DFT results

crystal & case & functional & remark & ΔE$_{seg}$ of Y from the middle of the slab (favorable if < 0) [eV per Y] \\
\hline
slab model of the tetragonal Hf$_{0.5}$Zr$_{0.5}$O$_2$ (101) surface (P42/nmc, free-standing, 6 cation layers) & indexed on a 3.6 × 3.6 × 5.2 Å cell, Hf and Zr in alternate planes, 1×2 cell, bare, doped with 2 Y for Hf and 1 O vacancy per 90 Å² cell, dopants in the outermost cation layer at the face with the lower vacuum level before doping & LDA on r2SCAN+rVV10 geometries & the same calculation in r2SCAN+rVV10 missed its lab check; the doped film is only metastable & -0.783 \\